Simulation summary

Calculations on trigonal TiNbGaC (space group #164) with r2SCAN yield a phonon contribution to the basal-plane electrical resistivity at 300 K of 22.88 μΩ·cm, a c-axis resistivity due to electron-phonon scattering at 300 K of 146.8 μΩ·cm, an electron-phonon coupling strength λ of 0.273 and an electronic mean free path ℓ at 300 K of 8.014 nm.
With r2SCAN, we obtain for TiRuPdGa (space group I-4m2) a phonon contribution to the basal-plane electrical resistivity at 300 K of 159.0 μΩ·cm, a c-axis resistivity due to electron-phonon scattering at 300 K of 9.066 μΩ·cm, an electron-phonon coupling strength λ of 0.318 and an electronic mean free path ℓ at 300 K of 7.682 nm.
Calculations on hexagonal BaCuSi (space group #194) with PBEsol yield a phonon contribution to the basal-plane electrical resistivity at 300 K of 22.55 μΩ·cm, a c-axis resistivity due to electron-phonon scattering at 300 K of 92.58 μΩ·cm, an electron-phonon coupling strength λ of 0.486 and an electronic mean free path ℓ at 300 K of 4.779 nm.
With PBEsol, we obtain for tetragonal VMo (space group #123) (periodic 3/3 multilayer) a phonon contribution to the basal-plane electrical resistivity at 300 K of 8.541 μΩ·cm, a c-axis resistivity due to electron-phonon scattering at 300 K of 14.48 μΩ·cm, an electron-phonon coupling strength λ of 0.491 and an electronic mean free path ℓ at 300 K of 7.928 nm.
Calculations on tetragonal RhPtNi₂Ge₂ (space group #99) with r2SCAN yield a phonon contribution to the basal-plane electrical resistivity at 300 K of 25.02 μΩ·cm, a c-axis resistivity due to electron-phonon scattering at 300 K of 21.08 μΩ·cm, an electron-phonon coupling strength λ of 0.248 and an electronic mean free path ℓ at 300 K of 7.177 nm.
Calculations on TaIrRhIn (space group I-4m2) with r2SCAN yield a phonon contribution to the basal-plane electrical resistivity at 300 K of 103.4 μΩ·cm, a c-axis resistivity due to electron-phonon scattering at 300 K of 17.16 μΩ·cm, an electron-phonon coupling strength λ of 0.209 and an electronic mean free path ℓ at 300 K of 12.69 nm.
Calculations on hexagonal Ti₄AlSnC₂ (space group #187) with PBEsol yield a phonon contribution to the basal-plane electrical resistivity at 300 K of 11.92 μΩ·cm, a c-axis resistivity due to electron-phonon scattering at 300 K of 27.73 μΩ·cm, an electron-phonon coupling strength λ of 0.187 and an electronic mean free path ℓ at 300 K of 12.31 nm.
With r2SCAN, we obtain for rhombohedral Ba₂CuSi (space group #160) a phonon contribution to the basal-plane electrical resistivity at 300 K of 44.91 μΩ·cm, a c-axis resistivity due to electron-phonon scattering at 300 K of 107.7 μΩ·cm, an electron-phonon coupling strength λ of 0.391 and an electronic mean free path ℓ at 300 K of 7.491 nm.
Calculations on Pd2Au2Zn (space group I4/mmm) with r2SCAN yield a phonon contribution to the basal-plane electrical resistivity at 300 K of 3.068 μΩ·cm, a c-axis resistivity due to electron-phonon scattering at 300 K of 3.503 μΩ·cm, an electron-phonon coupling strength λ of 0.140 and an electronic mean free path ℓ at 300 K of 37.63 nm.
With r2SCAN, we obtain for tetragonal Y₃RuZn₂ (space group #123) a phonon contribution to the basal-plane electrical resistivity at 300 K of 32.22 μΩ·cm, a c-axis resistivity due to electron-phonon scattering at 300 K of 33.48 μΩ·cm, an electron-phonon coupling strength λ of 0.622 and an electronic mean free path ℓ at 300 K of 4.258 nm.
Calculations on tetragonal Sr₂CaAg (space group #99) with r2SCAN yield a phonon contribution to the basal-plane electrical resistivity at 300 K of 20.14 μΩ·cm, a c-axis resistivity due to electron-phonon scattering at 300 K of 15.81 μΩ·cm, an electron-phonon coupling strength λ of 0.185 and an electronic mean free path ℓ at 300 K of 14.30 nm.
Calculations on Cu3Si (space group P4/mmm) with r2SCAN yield a phonon contribution to the basal-plane electrical resistivity at 300 K of 5.361 μΩ·cm, a c-axis resistivity due to electron-phonon scattering at 300 K of 6.300 μΩ·cm, an electron-phonon coupling strength λ of 0.265 and an electronic mean free path ℓ at 300 K of 18.00 nm. In experiments on Cu3Si (phase not stated), the resistivity is 53 μΩ cm (film, 293 K).